{"compound": "amorphous Ga-Zn-O with Ga:Zn = 1:1", "system": "O atom (bonded to 1 Ga and 3 Zn; 2.42 Å from the defect) at interstitial H (charge -1; as H on metal; nearest metals Zn at 1.7 Å, Ga at 1.8 Å, Zn at 2.6 Å, Ga at 2.7 Å and Zn at 2.7 Å)", "method": "LAK on r2SCAN geometries", "remark": "such values missed their lab check; a learned potential made the glass; usually not the lowest form at this charge", "quadrupole coupling C_Q of ¹⁷O [MHz]": -3.50}
{"compound": "amorphous In-Ga-Zn oxide (In:Ga:Zn = 5:1:6)", "system": "O atom (bonded to 3 In and 1 Zn; 3.33 Å from the defect) at interstitial H (charge -1; as H on metal; nearest metals In at 1.8 Å, In at 1.9 Å, In at 2.8 Å, Ga at 3.1 Å and In at 3.5 Å)", "method": "HSE06 on r2SCAN geometries", "remark": "such values missed their lab check; a learned potential made the glass; usually not the lowest form at this charge; includes a lasting rearrangement of the glass; the sign means little, as η is near 1", "quadrupole coupling C_Q of ¹⁷O [MHz]": 3.39}
{"compound": "amorphous In-Zn oxide (In:Zn = 5:1)", "system": "O atom (bonded to 4 In; to 3 In without the defect; 2.86 Å from the defect) at interstitial H (charge -1; as H on metal; nearest metals In at 1.8 Å, In at 2.3 Å, In at 2.4 Å, In at 3.6 Å and In at 3.7 Å)", "method": "LAK on r2SCAN geometries", "remark": "such values missed their lab check; a learned potential made the glass; usually not the lowest form at this charge; includes a lasting rearrangement of the glass", "quadrupole coupling C_Q of ¹⁷O [MHz]": 2.33}
{"compound": "amorphous In-Ga-O with In:Ga = 1:2", "system": "O atom (bonded to 3 In and 1 Ga; 3.26 Å from the defect) at an O vacancy holding one H (charge -1; as H on metal; the missing O was bonded to 2 In and 2 Ga; nearest metals In at 1.8 Å, Ga at 2.0 Å, In at 2.1 Å, Ga at 2.5 Å and Ga at 3.7 Å)", "method": "DFT-r2SCAN", "remark": "such values missed their lab check; a learned potential made the glass; metals trap two of the electrons, and in HSE06 such forms are almost never as stable as charge +1", "quadrupole coupling C_Q of ¹⁷O [MHz]": 2.82, "field-gradient asymmetry η": 0.40}
{"compound": "amorphous 1:4:1 indium-gallium-zinc oxide", "system": "O atom (neighbours Ga at 1.89 Å (which has 5 O), Ga at 1.97 Å (5 O), Zn at 2.03 Å (4 O), In at 2.29 Å (5 O); 3.65 Å from the defect) at interstitial H (charge -1; as H on metal; nearest metals Ga at 1.8 Å, In at 1.9 Å, Ga at 2.2 Å, Ga at 3.2 Å and Ga at 3.3 Å)", "method": "DFT-r2SCAN", "remark": "such values missed their lab check; a learned potential made the glass; usually not the lowest form at this charge; includes a lasting rearrangement of the glass", "quadrupole coupling C_Q of ¹⁷O [MHz]": 2.74, "field-gradient asymmetry η": 0.49}
{"compound": "amorphous Ga-Zn-O with Ga:Zn = 2:1", "system": "O atom (bonded to 2 Ga and 1 Zn; 3.43 Å from the defect) at an O vacancy (charge +2; the missing O was bonded to 2 Ga and 1 Zn; nearest metals Ga at 1.8 Å, Zn at 2.3 Å, Ga at 2.4 Å, Ga at 3.1 Å and Ga at 3.1 Å)", "method": "LAK on r2SCAN geometries", "remark": "such values missed their lab check; a learned potential made the glass", "quadrupole coupling C_Q of ¹⁷O [MHz]": 4.58}
{"compound": "amorphous 2:1:3 indium-gallium-zinc oxide", "system": "O atom (of a hydroxyl; neighbours In at 2.16 Å (which has 6 O), In at 2.20 Å (6 O), In at 2.36 Å (6 O); H at 0.975 Å; 0.98 Å from the defect) at interstitial H (charge +1; as a hydroxyl; nearest metals In at 2.5 Å, Zn at 2.6 Å, In at 2.6 Å, Zn at 2.7 Å and Zn at 2.8 Å)", "method": "LAK on r2SCAN geometries", "remark": "such values missed their lab check; a learned potential made the glass", "quadrupole coupling C_Q of ¹⁷O [MHz]": -6.35, "field-gradient asymmetry η": 0.56}
{"compound": "amorphous Ga-Zn-O with Ga:Zn = 5:1", "system": "O atom (bonded to 2 Ga and 2 Zn at 1.89 to 2.04 Å), defect-free, quenched sample 7", "method": "DFT-r2SCAN", "remark": "such values missed their lab check; a learned potential made the glass", "quadrupole coupling C_Q of ¹⁷O [MHz]": 3.06, "field-gradient asymmetry η": 0.67}